DFT results

* Ca1 Cu2 Si1 (R-3m), (10-10)-oriented surface, 5.9 Å thick layer: PBEsol near-Fermi-level density of states (DOS, window half-width ≈ 0.2 eV) 0.525 states/eV per atom
* Au2 In1 Sb1 (Pmmn), (100)-oriented surface, 8.7 Å thick layer: LDA near-Fermi-level density of states (DOS, window half-width ≈ 0.2 eV) 0.332 states/eV per atom
* Ca2 Cu1 Ge2 (C2/m): r2SCAN near-Fermi-level density of states (DOS, window half-width ≈ 0.2 eV) 0.311 states/eV per atom, Voigt–Reuss–Hill shear modulus 44.32 GPa, Young's modulus (Voigt–Reuss–Hill average) 106.8 GPa, VRH Poisson's ratio 0.205, v<sub>L</sub> (polycrystal) 5.141 km s⁻¹, polycrystalline shear wave velocity 3.131 km s⁻¹
* RuPtP, (110) film, about 8 Å thick, with Ni for the outermost Pt: r2SCAN near-Fermi-level density of states (DOS, window half-width ≈ 0.2 eV) 0.550 states/eV per atom
* Ag5 Se4 (I4/m): HSE06 near-Fermi-level density of states (DOS, window half-width ≈ 0.2 eV) 0.383 states/eV per atom
* Cr1 N5 Nb4 (I4/m), (110)-oriented surface, 9.7 Å thick layer: r2SCAN near-Fermi-level density of states (DOS, window half-width ≈ 0.2 eV) 0.399 states/eV per atom, degree of spin polarisation around E<sub>F</sub> 4.31 %, max. atomic spin moment m<sub>s</sub> 2.514 Bohr magnetons
* Nb6 Pt1 W1 (I4/mmm), (100)-oriented surface, 4.6 Å thick layer: HSE06 near-Fermi-level density of states (DOS, window half-width ≈ 0.2 eV) 0.853 states/eV per atom
* In2 Mg1 Pd1 Pt2 Zr3 (Amm2), (010)-oriented surface, 6.5 Å thick layer: r2SCAN near-Fermi-level density of states (DOS, window half-width ≈ 0.2 eV) 1.034 states/eV per atom
* Al1 Mo2 (P-3m1), (10-11)-oriented surface, 8.8 Å thick layer: r2SCAN+SOC near-Fermi-level density of states (DOS, window half-width ≈ 0.2 eV) 0.630 states/eV per atom
* As1 In3 S2 (Immm), (001)-oriented surface, 11.9 Å thick layer: r2SCAN near-Fermi-level density of states (DOS, window half-width ≈ 0.2 eV) 0.308 states/eV per atom
* Ga4 Mg1 Yb1 (P-6m2), (11-20)-oriented surface, 10.9 Å thick layer: HSE12s near-Fermi-level density of states (DOS, window half-width ≈ 0.2 eV) 0.351 states/eV per atom
* Ni3ZnAl2 (P4/mmm): HISS near-Fermi-level density of states (DOS, window half-width ≈ 0.2 eV) 0.305 states/eV per atom
* NbRu3, (0001) film, about 9 Å thick, with Pt for the outermost Ru: HSE06 (remark: doubtful) near-Fermi-level density of states (DOS, window half-width ≈ 0.2 eV) 0.522 states/eV per atom
* Nb4 Ru1 Ta5 (P4/mmm), (101)-oriented surface, 9.5 Å thick layer: PBEsol near-Fermi-level density of states (DOS, window half-width ≈ 0.2 eV) 1.000 states/eV per atom
* CuInSn (P4/nmm), (100) surface, 4.5 Å film: r2SCAN (remark: doubtful) near-Fermi-level density of states (DOS, window half-width ≈ 0.2 eV) 0.315 states/eV per atom
* Ca1 La2 Zn1 (P4mm), (110)-oriented surface, 7.7 Å thick layer: PBEsol near-Fermi-level density of states (DOS, window half-width ≈ 0.2 eV) 1.199 states/eV per atom
* Pd2 Si2 Tm1 (I4/mmm), (100)-oriented surface, 6.1 Å thick layer: PBEsol near-Fermi-level density of states (DOS, window half-width ≈ 0.2 eV) 2.329 states/eV per atom, degree of spin polarisation around E<sub>F</sub> -66.50 %, max. atomic spin moment m<sub>s</sub> 1.381 Bohr magnetons
* Ni1 Zn3 Zr2 (P6<sub>3</sub>/mmc), (10-10)-oriented surface, 8.8 Å thick layer: HSE06 near-Fermi-level density of states (DOS, window half-width ≈ 0.2 eV) 0.505 states/eV per atom, degree of spin polarisation around E<sub>F</sub> 0.09 %, max. atomic spin moment m<sub>s</sub> 0.842 Bohr magnetons
* B4 Mn2 Ta1 (Immm), (010)-oriented surface, 7.8 Å thick layer: vdW-DF2 near-Fermi-level density of states (DOS, window half-width ≈ 0.2 eV) 0.494 states/eV per atom, degree of spin polarisation around E<sub>F</sub> -4.14 %, max. atomic spin moment m<sub>s</sub> 2.311 Bohr magnetons
* Al4 Mn1 Ru5 (P4/mmm), (110)-oriented surface, 8.4 Å thick layer: LDA near-Fermi-level density of states (DOS, window half-width ≈ 0.2 eV) 0.927 states/eV per atom, degree of spin polarisation around E<sub>F</sub> 12.19 %, max. atomic spin moment m<sub>s</sub> 2.830 Bohr magnetons
* As1 Ba1 Sb1 (P3m1), (11-20)-oriented surface, 12.0 Å thick layer: r2SCAN near-Fermi-level density of states (DOS, window half-width ≈ 0.2 eV) 0.304 states/eV per atom
* ZrPd2Cu (Pmmn), (001) surface, 9.7 Å film: HLE17 near-Fermi-level density of states (DOS, window half-width ≈ 0.2 eV) 0.688 states/eV per atom
* SnGe (P63mc): PBEsol near-Fermi-level density of states (DOS, window half-width ≈ 0.2 eV) 0.043 states/eV per atom
* Au2SnSb2 (R-3m), (10-11) surface, 10.6 Å film: r2SCAN near-Fermi-level density of states (DOS, window half-width ≈ 0.2 eV) 0.418 states/eV per atom
* La2RuCo3 (P63/mmc), (10-10) surface, 8.9 Å film: PBEsol near-Fermi-level density of states (DOS, window half-width ≈ 0.2 eV) 1.289 states/eV per atom, degree of spin polarisation around E<sub>F</sub> -38.64 %, max. atomic spin moment m<sub>s</sub> 1.270 Bohr magnetons
* Cu1 Pd2 V1, film, in (110) orientation,, roughly 8 angstroms thick: r2SCAN near-Fermi-level density of states (DOS, window half-width ≈ 0.2 eV) 0.828 states/eV per atom
* C2 Hf4 Se1 Sn1 (P-6m2), (11-20)-oriented surface, 5.0 Å thick layer: optPBE-vdW near-Fermi-level density of states (DOS, window half-width ≈ 0.2 eV) 0.659 states/eV per atom
* N2 V1 Zr2 (C2/m): r2SCAN+SOC near-Fermi-level density of states (DOS, window half-width ≈ 0.2 eV) 0.392 states/eV per atom
* Sb2 Sc3 Te1 (C2/m): r2SCAN+SOC near-Fermi-level density of states (DOS, window half-width ≈ 0.2 eV) 0.382 states/eV per atom
* Ge2 Np1 Pd2 (I4/mmm), (100)-oriented surface, 8.2 Å thick layer: HSE06 near-Fermi-level density of states (DOS, window half-width ≈ 0.2 eV) 0.536 states/eV per atom, degree of spin polarisation around E<sub>F</sub> 17.01 %, max. atomic spin moment m<sub>s</sub> 3.887 Bohr magnetons
* Ag1 Pd1 Zr1 (P6<sub>3</sub>/mmc), (11-20)-oriented surface, 4.7 Å thick layer: HSE03 near-Fermi-level density of states (DOS, window half-width ≈ 0.2 eV) 0.722 states/eV per atom
* As2 Hf1 Ni7 (I4/mmm), (100)-oriented surface, 3.7 Å thick layer: r2SCAN near-Fermi-level density of states (DOS, window half-width ≈ 0.2 eV) 0.390 states/eV per atom